Computed values

With WC, we obtain for ordered AgAl0.75Ga0.25O2 [R-3m] a calculated band gap of 1.2 eV.
With MACE-MPA-0 (machine-learned potential), we obtain for Zr4CN3 [Pm-3m] an elastic Debye temperature of 674.2 K.
With DFT (PBE), we obtain for a (010) slab of TaW [Cmmm] (11.4 Å film) a density of states within about 0.2 eV of the Fermi level of 0.785 states/eV per atom.
With DFT (PBEsol), we obtain for Lu2VAsO8 [I-4m2] a shear modulus (Hill average) of 59.66 GPa, a Young's modulus (Hill average) of 157.5 GPa, a highest zone-centre vibration of the computed cell of 901.6 cm⁻¹, an energy of mixing from LuAsO4 and LuVO4 in the I41/amd structure of 0.273 meV/atom, a Poisson's ratio (Hill average) of 0.320 and a longitudinal speed of sound in a polycrystal of 5.830 km/s.
With DFT (PBEsol), we obtain for O-site F (next to 6 Mg) in ordered Mg0.6Zn0.4O [R-3m] (20% F) a mean distance from the doped site to its 6 nearest neighbours of 2.390 Å and a change in volume per atom of 24.92 %.
Calculations on ordered W0.5Mo0.5SSe [Pm] with r2SCAN+D3(BJ) yield a mean electron mass of 0.64 electron masses.
Calculations on HfTiN [Pmn21] with SevenNet-l3i5 (machine-learned potential) yield a volume of 14 Å³ per atom.
With PBE+D3(BJ), we obtain for a freestanding sheet of ordered InSe0.5S0.5 [P-3m1] (3 layers) (remark: doubtful) an electron affinity of 4.8 eV.
With DFT (PBE), we obtain for the (010) surface of TiGeO4 [Cmmm] (13.0 Å film) an ionization potential of 7.7 eV.
With DFT (PBE), we obtain for Mg-site Ag in ordered Mg0.5Cd0.5SnO3 [R3] (1 in 4) a lattice constant a of 5.482 Å, a lattice constant c of 14.81 Å, a mean distance from the doped site to its 6 nearest neighbours of 2.313 Å and a change in volume per atom of 2.153 %.
Calculations on InGaAl2P4 [P1] with DFT-LDA yield a lattice constant a of 3.887 Å, a lattice constant b of 6.407 Å, a lattice constant c of 6.740 Å, a density of 3.585 g/cm³, a mean distance to the nearest neighbour of 2.361 Å and a mean distance from In to its 4 nearest neighbours of 2.487 Å.
With DFT-LDA, we obtain for the (110) surface of zinc-blende SiGe [F-43m] (6.0 Å film, hydrogen-capped) an electron affinity of 3.0 eV.
With DFT (PBE), we obtain for a neutral H interstitial in TaNbN [P31m] (27-atom cell) a largest shift of a host atom of 0.027 Å.
Calculations on a neutral Lu interstitial in YLuTa2O8 [P2] (24-atom cell) with optB88-vdW yield a net spin moment of the cell of 0.997 μB and a largest spin moment on one atom of 0.306 μB.
With DFT (PBE), we obtain for GaP a calculated band gap of 1.6 eV. Experimentally, it has a band gap of 2.3 eV (zinc-blende, indirect).
With MS2, we obtain for the (10-10) surface of HfN [P63/mmc] (8.2 Å film) a work function of 3.8 eV. Measurements on HfN (Fm-3m) find a work function of 3.7 eV.